Calculated properties

Compound, Space group, System, Method, Result
Ba3Pd4Sb4, C2/m, -, r²SCAN, mass density 7.26 g/cm3; formation energy with respect to competing phases -5 meV atom⁻¹; cohesive energy (E_coh) 3.92 eV per atom; N(E_F) 0.45 per eV per atom
trirutile NiSb2O6(101), -, -, r²SCAN, surface energy σ 1.6 J/m2
Li8Cd3, R-3m, -, r²SCAN, electrical resistivity due to phonon scattering at 300 K in the direction of highest conductivity (r²SCAN plus any spin-orbit coupling correction) 19.60 μΩ-cm
BiZn2VO6, No. 62, -, r²SCAN, modulus of elasticity in shear 38 GPa; Young's modulus (Y) 100 GPa
Cs2Cr3Te6(001), No. 12, -, r²SCAN, surface energy σ 0.2 J/m2
Ba6PtAg, No. 163, -, r²SCAN, maximum atomic magnetic moment μ_max 0.03 μB; saturation magnetic polarisation J_s 0.01 T; magnitude of the spin polarisation P at the Fermi energy 2 %
Ni5SnSe2, No. 139, -, GGA-PBEsol, calculated E_gap 0.0 eV
SrCu(TeO3)2, No. 15, -, Boltzmann equation in r²SCAN+U, "coherence fraction κ_C/κ_L at 300 K (r2SCAN+U, BTE) 11.97 %; r2SCAN+U average phonon linewidth-to-frequency ratio at 300 K 2.6 %"
Sn4TeS3, Pm, "temperature: 600, bands: hse06, carriers: electrons, doping: 19", perturbation theory (r²SCAN), ion-clamped dielectric constant passed to AMSET 15.2
SrCa(O2)2, No. 5, -, r²SCANh, high-frequency dielectric constant 2.99; lowest zone-center optical phonon frequency 133 1/cm; highest zone-centre phonon wavenumber with the longitudinal-optical (LO) correction 923 1/cm
Mn2VO5, No. 15, "gap: G0W0, wavelength: 248, period: 100, width: 30, height: 150", "Meep, on r²SCAN+U with the gap of VASP's G0W0@r²SCAN", polarization extinction ratio (PER) of the wire grid at 248 nm 25.1 dB; transmittance of the wire-grid polariser at a wavelength of 248 nm 47 %
Sr2Hf7O16, No. 148, -, Boltzmann equation in r²SCAN, r2SCAN BTE coherent share of κ_lat at 300 K 11.00 %; ratio of maximum to minimum directional lattice thermal conductivity at 300 K from the Boltzmann transport equation with the r2SCAN functional 1.23; minimum over directions of the lattice thermal conductivity κ_l at 300 K from r2SCAN Boltzmann transport 5.39 W m⁻¹ K⁻¹; mean fractional phonon linewidth at T = 300 K from r²SCAN Boltzmann transport calculations 2.40 %; lattice thermal conductivity (κ_xx + κ_yy + κ_zz)/3 at 300 K in r2SCAN 5.8 W m⁻¹ K⁻¹